First-principles data

Within r2SCAN+D3(BJ), rhombohedral AsBi$_{3}$Se$_{6}$ (space group R3m) (under biaxial strain of +1% in the (0001) plane) is found to have an average volume per atom of 28 Å³ per atom.
tetragonal Ge$_{3}$SeSnTe$_{3}$ (space group P4/mmm) was studied in SCAN (remark: doubtful: it includes the strain energy of another functional's geometry), where its ΔH$_{f}$ equals -0.1 eV per atom.